Simulation summary

| compound | case | functional | remark | result |
|---|---|---|---|---|
| gaseous InMe(OMe)2 | name: dimethoxo(methyl)indium | G0W0@ωB97X-D3(BJ)//ωB97X-D3(BJ) | not checked against measurements | binding energy of occupied level 2 (counted from the highest, with levels of like energy grouped) 10.2 eV; binding energy of occupied level 3 (counted from the highest, with levels of like energy grouped) 10.6 eV; binding energy of occupied level 4 (counted from the highest, with levels of like energy grouped) 11.5 eV; binding energy of occupied level 5 (counted from the highest, with levels of like energy grouped) 14.1 eV; binding energy of occupied level 6 (counted from the highest, with levels of like energy grouped) 14.5 eV; binding energy of occupied level 7 (counted from the highest, with levels of like energy grouped) 14.6 eV |
| gaseous AlH3(NH3) | name: amminetrihydridoaluminium | G0W0@ωB97X-D3(BJ)//ωB97X-D3(BJ) | not checked against measurements | binding energy of occupied level 2 (counted from the highest, with levels of like energy grouped) 12.4 eV; binding energy of occupied level 3 (counted from the highest, with levels of like energy grouped) 15.7 eV; binding energy of occupied level 4 (counted from the highest, with levels of like energy grouped) 18.9 eV; binding energy of occupied level 5 (counted from the highest, with levels of like energy grouped) 30.1 eV |
| gaseous SnF4(NCMe) | name: (acetonitrile)tetrafluorotin | G0W0@ωB97X-D3(BJ)//ωB97X-D3(BJ) | not checked against measurements | binding energy of occupied level 2 (counted from the highest, with levels of like energy grouped) 14.3 eV; binding energy of occupied level 3 (counted from the highest, with levels of like energy grouped) 14.6 eV; binding energy of occupied level 4 (counted from the highest, with levels of like energy grouped) 15.0 eV; binding energy of occupied level 5 (counted from the highest, with levels of like energy grouped) 15.9 eV; binding energy of occupied level 6 (counted from the highest, with levels of like energy grouped) 16.9 eV; binding energy of occupied level 7 (counted from the highest, with levels of like energy grouped) 17.7 eV |
| gaseous SnH2(OMe)2 | name: dihydridodimethoxotin | G0W0@ωB97X-D3(BJ)//ωB97X-D3(BJ) | not checked against measurements | binding energy of occupied level 2 (counted from the highest, with levels of like energy grouped) 10.8 eV; binding energy of occupied level 3 (counted from the highest, with levels of like energy grouped) 11.4 eV; binding energy of occupied level 4 (counted from the highest, with levels of like energy grouped) 12.5 eV; binding energy of occupied level 5 (counted from the highest, with levels of like energy grouped) 13.9 eV; binding energy of occupied level 6 (counted from the highest, with levels of like energy grouped) 15.0 eV; binding energy of occupied level 7 (counted from the highest, with levels of like energy grouped) 15.1 eV |